Calculated properties

Cu on W's site in amorphous W2C, mean over sites by RPBE on r2SCAN geometries (remark: not checked against measurements; a learned potential made the glass) → E_sub with μ_Cu and μ_W set to the bulk elements 0.65 eV
single I_Si defect 1.5 Å beneath the Si-terminated CoSi2(111) surface by r2SCAN+rVV10 on rescaled rev-vdW-DF2 geometries (remark: the same calculation in rev-vdW-DF2 missed its lab check on pure metals; the thin clean slab is slightly more stable with its upper planes slid; metastable, as the impurity lies over 1 eV lower away from the site) → incorporation energy of I in place of Si (I supplied by gaseous HI minus ½ H2, displaced atom going to crystalline Si) 3.61 eV, segregation energy ΔE_seg referenced to a like site 6.1 Å beneath the surface (negative values favour this site) -0.20 eV
Ni/Si-terminated NiSi(010) slab with Pt substituted for one of its top-layer Si atoms, axes b < a < c by rev-vdW-DF2 (remark: this method missed its lab check on pure metals) → substitutional energy of Pt at the Si site (μ_Pt and μ_Si from the pure solids) 0.60 eV, segregation energy ΔE_seg referenced to a like site 5.0 Å beneath the surface (negative values favour this site) -0.91 eV
single Br-for-Si substitution in the terminating Si plane of IrSi(011), axes b < a < c, Br relaxes off the site by r2SCAN+rVV10 on rescaled rev-vdW-DF2 geometries (remark: the same calculation in rev-vdW-DF2 missed its lab check on pure metals) → incorporation energy of Br in place of Si (Br supplied by gaseous HBr minus ½ H2, displaced atom going to crystalline Si) 0.94 eV
N in place of one Ta atom 1.2 Å below the Si-terminated TaSi2(10-12) surface, N relaxes off the site by RPBE on rescaled rev-vdW-DF2 geometries (remark: the same calculation in rev-vdW-DF2 missed its lab check on pure metals) → formation energy of substitutional N at the Ta site relative to NH3(g) − 3/2 H2(g) and Ta(s) 3.61 eV, segregation energy ΔE_seg referenced to a like site 4.2 Å beneath the surface (negative values favour this site) -1.65 eV
Ni in place of one Mo atom 3.1 Å below the Si-terminated tetragonal MoSi2(112) surface by BEEF-vdW on rescaled rev-vdW-DF2 geometries (remark: the same calculation in rev-vdW-DF2 missed its lab check on pure metals) → substitution energy E_sub (Ni from FM bulk Ni, Mo to bulk Mo) 1.35 eV, segregation energy ΔE_seg referenced to a like site 5.0 Å beneath the surface (negative values favour this site) -0.52 eV
Ir on Mo's site in amorphous Mo2C, mean over sites by r2SCAN (remark: not checked against measurements; a learned potential made the glass) → E_sub with μ_Ir and μ_Mo set to the bulk elements 0.19 eV
Si-doped stepped Mo(321) (one dopant atom on the Mo site 0.7 Å below the surface) by rev-vdW-DF2 (remark: this method missed its lab check on pure metals) → substitutional energy of Si at the Mo site (μ_Si and μ_Mo from the pure solids) -1.47 eV, segregation energy ΔE_seg referenced to a like site 4.0 Å beneath the surface (negative values favour this site) -1.11 eV